MgZnO2 (C2/m)
functional: MACE-MPA-0 (machine-learned potential)
atomic volume: 9.9 Å^3/atom

Ge3 O8 Si1 (C2), under uniaxial strain of -1% in the [010] direction
functional: GGA-PBEsol
atomic volume: 14.6 Å^3/atom

F4 Li2 Mn1 O1 (Cmc21)
functional: PBE+U
atomic volume: 11.3 Å^3/atom

Zn3MgO4 (Cm)
functional: rev-vdW-DF2
atomic volume: 12.2 Å^3/atom

O6 Pb1 Ru1 Sr2 (I4/m)
functional: GGA-PBEsol
atomic volume: 13.8 Å^3/atom

TeS2 (P43212)
functional: GGA-PBE
atomic volume: 28.3 Å^3/atom

MnAl6 (Cmcm)
functional: GGA-PBEsol
atomic volume: 15.0 Å^3/atom

Cd3 Hg1 Te4 (Pm), under uniaxial strain of +3% in the [010] direction
functional: SevenNet-0 (machine-learned potential)
atomic volume: 36.8 Å^3/atom